First-principles data

Task: estimate the rVV10 result for C4H3OsO4P (No. 9).
Answer: GH 5.54 GPa, VRH Young's modulus 14.43 GPa and VRH Poisson's ratio 0.302

Q: What does PET-MAD-S 1.6+D3(BJ) (machine-learned potential) give for C5P4 (No. 161)?
A: The GH is 3.85 GPa, the VRH Young's modulus is 8.99 GPa, the elastic stiffness c11 is 11.17 GPa, the elastic stiffness c12 is 2.81 GPa, the elastic stiffness c13 is 1.75 GPa and the elastic stiffness c33 is 6.91 GPa.

Q: What does MACE-MPA-0 (machine-learned potential) give for Mn2PtPdNi4 (No. 25)?
A: The GH is 87.50 GPa, the VRH Young's modulus is 226.5 GPa, the VRH Poisson's ratio is 0.294, the polycrystalline P-wave velocity is 5.354 km/s, the vt (polycrystal) is 2.890 km/s and the elastic Debye temperature θD is 410.6 K.

Task: estimate the DFT-r2SCAN result for SrY2H8 (P4/mmm).
Answer: GH 28.96 GPa, VRH Young's modulus 71.03 GPa, elastic stiffness c11 89.01 GPa, elastic stiffness c12 30.08 GPa, elastic stiffness c13 19.59 GPa and elastic stiffness c33 75.45 GPa

Q: What does PET-OMat-S (machine-learned potential) give for Pd4AgAu2 (No. 5) (C2 configuration)?
A: The GH is 35.37 GPa, the VRH Young's modulus is 98.03 GPa, the highest Γ-point phonon frequency of the simulation cell is 188.1 cm^-1, the energy relative to the C2/c ordering is -0.756 meV atom⁻¹, the VRH Poisson's ratio is 0.386 and the polycrystalline P-wave velocity is 3.757 km/s.

Task: estimate the DFT-PBEsol result for KInPo (No. 11).
Answer: GH 8.24 GPa, VRH Young's modulus 21.43 GPa, VRH Poisson's ratio 0.300, polycrystalline P-wave velocity 2.346 km/s, vt (polycrystal) 1.254 km/s and elastic Debye temperature θD 123.7 K

Task: estimate the MEAM (force field) result for Fe4Ni5 (I4/mmm) (remark: doubtful: the cell is unstable against strain in DFT).
Answer: GH 74.44 GPa, VRH Young's modulus 195.8 GPa, elastic stiffness c11 281.5 GPa, elastic stiffness c12 104.2 GPa, elastic stiffness c13 143.6 GPa and elastic stiffness c33 245.1 GPa

Q: What does PET-OMat-S (machine-learned potential) give for Hg2MgSeTe2 (No. 156)?
A: The GH is 13.62 GPa, the VRH Young's modulus is 36.25 GPa, the elastic stiffness c11 is 59.59 GPa, the elastic stiffness c12 is 27.53 GPa, the elastic stiffness c13 is 22.30 GPa and the elastic stiffness c33 is 57.44 GPa.

Task: estimate the PET-OMat-S (machine-learned potential) result for Sc3VRu4 (No. 166).
Answer: GH 64.82 GPa, VRH Young's modulus 171.2 GPa, elastic stiffness c11 238.3 GPa, elastic stiffness c12 110.3 GPa, elastic stiffness c13 125.4 GPa and elastic stiffness c33 231.8 GPa

Task: estimate the SevenNet-l3i5 (machine-learned potential) result for Mg2Co2Si (No. 127).
Answer: GH 33.23 GPa, VRH Young's modulus 90.09 GPa, elastic stiffness c11 153.4 GPa, elastic stiffness c12 121.4 GPa, elastic stiffness c13 59.18 GPa and elastic stiffness c33 158.2 GPa

Task: estimate the DFT-PBEsol result for Ga3AlSbAs3 (No. 156).
Answer: GH 36.32 GPa, VRH Young's modulus 91.62 GPa, elastic stiffness c11 115.8 GPa, elastic stiffness c12 43.36 GPa, elastic stiffness c13 29.75 GPa and elastic stiffness c33 138.4 GPa

Task: estimate the PET-MAD-S 1.6 (machine-learned potential) result for Sr4CdS5 (I4/m).
Answer: GH 32.66 GPa, VRH Young's modulus 81.91 GPa, elastic stiffness c11 108.6 GPa, elastic stiffness c12 37.49 GPa, elastic stiffness c13 22.09 GPa and elastic stiffness c33 118.8 GPa

Task: estimate the SevenNet-0 (machine-learned potential) result for Cs2AgCuTe2 (No. 187).
Answer: GH 9.39 GPa, VRH Young's modulus 24.22 GPa, elastic stiffness c11 52.94 GPa, elastic stiffness c12 30.99 GPa, elastic stiffness c13 4.21 GPa and elastic stiffness c33 20.24 GPa

Q: What does DFT-PBEsol give for La4ScGa3O12 (P-1)?
A: The GH is 81.12 GPa, the VRH Young's modulus is 210.0 GPa, the VRH Poisson's ratio is 0.294, the polycrystalline P-wave velocity is 6.360 km/s and the vt (polycrystal) is 3.433 km/s.

Task: estimate the SevenNet-0 (machine-learned potential) result for RbScTe2 (No. 194).
Answer: GH 11.74 GPa, VRH Young's modulus 30.49 GPa, elastic stiffness c11 39.82 GPa, elastic stiffness c12 16.34 GPa, elastic stiffness c13 17.79 GPa and elastic stiffness c33 44.40 GPa

Q: What does r2SCAN+D3(BJ) give for Ga7AlTe8 (No. 156) (at the lattice parameters of Ga7AlSe8)?
A: The GH is 35.47 GPa, the VRH Young's modulus is 92.08 GPa, the elastic stiffness c11 is 142.9 GPa, the elastic stiffness c12 is 57.84 GPa and the elastic stiffness c13 is 42.27 GPa.